| formula | space group | case | method | remark | result | lab value |
|---|---|---|---|---|---|---|
| monoclinic CoTi2WN5 | Cm | - | HSE06 | - | computed least direct gap 1.58 eV; density 7.14 g/cm³ | - |
| triclinic Bi2VO4 | P1 | - | r²SCAN+U+rVV10 | - | volume 16.3 Å³/atom | - |
| monoclinic MgCr2ZrTe5 | C2/m | - | r²SCAN+rVV10 | - | formation energy -0.69 eV/atom | - |
| PtRh2Se5 | P21/c | - | r²SCAN+rVV10 | - | formation energy -0.39 eV/atom | - |
| tetragonal Mn5As2Te2 | P-4m2 | - | r²SCAN+rVV10 | the magnetic order is undecided | largest atomic moment 4.24 μB; magnetisation 0.27 T; lead of parallel spins over the best other order -402 meV per magnetic atom | - |
| AlB2-type CrB2 | P6/mmm | no spin | r²SCAN | - | density 5.51 g/cm³; cohesive energy 5.51 eV/atom; states at Fermi level 0.766 per eV per atom | CrB2 (P6/mmm): density 5.15 g/cm³ |
| hexagonal Zn3Mn5O8 | P6_3mc | - | r²SCAN+U, by a search for non-collinear orders | - | net moment with spins free to turn 2.51 μB per formula unit | - |
| monoclinic HfMnZn2 | P2_1/m | - | r²SCAN | - | density 9.65 g/cm³; energy above competing phases 22 meV/atom; cohesive energy 3.34 eV/atom; states at Fermi level 0.58 per eV per atom | - |
| FeScRuO5 | I4/mmm | - | r²SCAN+U | - | formation energy -1.97 eV/atom | - |
| cubic WMn | Pm-3m | - | r²SCAN | - | density 14.29 g/cm³; cohesive energy 5.33 eV/atom; states at Fermi level 0.883 per eV per atom | - |
| orthorhombic Sr2NiGa5Si | Pma2 | - | r²SCAN | - | density 5.39 g/cm³; energy above competing phases 39 meV/atom; cohesive energy 3.51 eV/atom; states at Fermi level 0.33 per eV per atom | - |
| Mg3Fe12Ni8B6 | Fm-3m | (110) surface | r²SCAN | - | surface energy 2.28 J/m2 | - |
| TaCo2As3 | P-6 | - | r²SCAN+rVV10 | the magnetic order is undecided | largest atomic moment 0.54 μB; magnetisation 0.00 T; size of the spin polarisation at Fermi level 0.00 %; lead of parallel spins over the best other order -1 meV per magnetic atom | - |
| triclinic InAlSn3N4 | P1 | - | r²SCAN | - | volume 15.9 Å³/atom | - |
| orthorhombic Na2HfS3 | Fddd | - | HSE06 | - | magnetic moment 0.00 μB/atom | - |
| orthorhombic CaHgSn | Pnma | - | r²SCAN+rVV10 | - | volume 26.1 Å³/atom | - |